Computed values

a-SiO2 terminated by OH at an areal density of 4.1 nm⁻², band of the bend of OH bonded to Si (mixed with the motion of the slab's own bonds; one mode per cell) at the reacting site after the step O-H* + (O)2HfCl2* → (O)3HfCl* + HCl (earlier: HfCl4 binds at O-H and loses Cl as HCl, then the grafted group loses Cl as HCl to another O-H), 1.5 nm² surface cell by PBEsol (remark: not checked against measurements; one small patch, and a learned potential made the glass; the product may have lower forms; less sure, as it couples to atoms that were held; rough, from few k-points) → in-plane infrared intensity Ix + Iy per cell 270 km/mol